Computed values

Within r²SCAN, HfMnFe [Imma] is found to have a real part of the relative permittivity at 633 nm of 6.1 and a dielectric loss factor ε″ at 633 nm wavelength of 30.
Within r²SCAN+rVV10, Y6BiSb3Se2 [C2/m] is found to have a C_abs/V of a small sphere in water (400–700 nm) of 12 μm²/μm³ and a C_abs/V of a small sphere in water (700–1350 nm) of 12 μm²/μm³.
Sr2IrNbO6 [Fm-3m] was studied in r²SCAN, where its CBM effective mass equals 0.42 m_0.
Within r²SCAN, CaLaPd2 [Fm-3m] is found to have a partial DOS of Ca 3d states at EF per eV and Ca atom of 0.26, a partial DOS of La 5d states at EF per eV and La atom of 1.05, a partial DOS of La 4f states at EF per eV and La atom of 0.060 and a partial DOS of Pd 4d states at EF per eV and Pd atom of 0.14.